First-principles data

SnGe3Se2Te2 [Cm], (010) surface, 8.2 Å film | DFT-LDA (remark: doubtful: it includes the strain energy of another functional's geometry) | surface formation energy: 0.37 J m-2
NbVP₂ [Imm2, No. 44], (010) surface, 4.9 Å thin film | PET-MAD-S 1.6 (machine-learned potential) | surface formation energy: 2.84 J m-2
ReRu [R-3m], (10-10) surface, 6.3 Å film | LDA (VWN) (remark: doubtful: it includes the strain energy of another functional's geometry) | surface formation energy: 3.58 J m-2
CsSbO₂ [C2/c, No. 15], (001) surface, 4.7 Å thin film | DFT (PBEsol) | surface formation energy: 0.26 J m-2